Simulation summary

MACE-MPA-0 (machine-learned potential) run on SrBeAsH (P4/nmm), neutral H vacancy, 32-atom cell, from the pure elements finished: ΔEf = 0.94 eV